Computed values

We ran PBEsol on HSE06 geometries on a N–vacancy defect pair (N_O–V_Zn) in wurtzite zinc(II) oxide (charge +1, spin 1, about C1 symmetry, nucleus: Zn with 3 O at 1.92 to 1.95 Å and 1 N at 2.14 Å, 2.14 Å from the atom with the most spin) and found that its zinc-67 nuclear quadrupole coupling constant (NQCC) is 29.5 MHz and its net unpaired spin inside the atomic Voronoi polyhedron is 0.067 electrons.

We ran HSE on a Zn-site vacancy (V_Zn) in IGZO (InGaZnO4) (P2/m, no. 10) (Ga and Zn ordered in rows, charge -1, spin 1/2, about Cs symmetry, nucleus: Zn with 4 O at 1.96 to 2.02 Å, 4.39 Å from the atom with the most spin) (remark: this charge is never the stable one) and found that its zinc-67 nuclear quadrupole coupling constant (NQCC) is 6.34 MHz, its η_Q is 0.19, its net unpaired spin inside the atomic Voronoi polyhedron is 0.002 electrons, its integrated s spin density inside the atomic PAW sphere is -0.001 electrons and its d-orbital spin population in the atom's PAW sphere is 0.002 electrons.